[r2SCAN] PtSc2Ge (space group #11): Im ε_inter at ħω = 0.5 eV = 34, Im ε_inter at ħω = 0.75 eV = 32, Im ε_inter at ħω = 1 eV = 40, Im ε_inter at ħω = 1.25 eV = 30, Im ε_inter at ħω = 1.5 eV = 26, Im ε_inter at ħω = 2 eV = 20
[r2SCAN] In2Sr3Si2 (space group #71): Im ε_inter at ħω = 3 eV = 14, Im ε_inter at ħω = 5 eV = 5.6
[r2SCAN] Sc2YSe4 (space group #10): Im ε_inter at ħω = 0.5 eV = 0.72, Im ε_inter at ħω = 0.75 eV = 0.49, Im ε_inter at ħω = 1 eV = 0.46, Im ε_inter at ħω = 1.25 eV = 0.64, Im ε_inter at ħω = 1.5 eV = 1.0, Im ε_inter at ħω = 2 eV = 0.73
[r2SCAN] Pt4Rh5 (space group #139): Im ε_inter at ħω = 3 eV = 14, Im ε_inter at ħω = 5 eV = 4.0
[r2SCAN] Zr2Ni2Cu2GaAl (space group P-4m2): Im ε_inter at ħω = 0.5 eV = 3.9, Im ε_inter at ħω = 0.75 eV = 49, Im ε_inter at ħω = 1 eV = 40, Im ε_inter at ħω = 1.25 eV = 29, Im ε_inter at ħω = 1.5 eV = 22, Im ε_inter at ħω = 2 eV = 14
[r2SCAN] SnGaLa4O (space group #63): Im ε_inter at ħω = 3 eV = 9.2, Im ε_inter at ħω = 5 eV = 6.4
[r²SCAN+rVV10] ZrSrSb2 (space group #166): Im ε_inter at ħω = 0.5 eV = 1.6, Im ε_inter at ħω = 0.75 eV = 14, Im ε_inter at ħω = 1 eV = 23, Im ε_inter at ħω = 1.25 eV = 20, Im ε_inter at ħω = 1.5 eV = 17, Im ε_inter at ħω = 2 eV = 6.8
[r2SCAN] ordered ZrAs0.5P0.5 (space group #160): Im ε_inter at ħω = 3 eV = 17, Im ε_inter at ħω = 5 eV = 10